DFT results

| Compound | Symmetry | System | Theory | Result |
|---|---|---|---|---|
| rutile-type ZrO2 | P42/mnm | F substituting for O, 25% F | DFT-r2SCAN | lattice parameter along the a axis 5.098 Å; c lattice constant 3.131 Å; mean dopant-site bond length (CN = 3) 2.299 Å; change in cell volume per atom 4.983 % |
| CTa | P6_3/mmc, hexagonal | - | DFT-r2SCAN | electronic density of states near the Fermi level (within about 0.4 eV) 0.350 states/eV per atom |